Calculated properties

Compound  Case  Functional  Remark  Maximum guest harmonic frequency in the frozen-host approximation [1/cm]  Guest harm. vib. freq. (2nd highest, glass fixed) [1/cm]  3rd largest harmonic wavenumber of the guest species with the host immobilized [1/cm]
densified a-SiO₂  one He atom, at one cell's lowest site, centred 2.64 Å from the nearest atom of the undisturbed glass, closest contact He to O 2.68 Å, at rest  r2SCAN+rVV10  the glass is a bond-switching model  250  170  140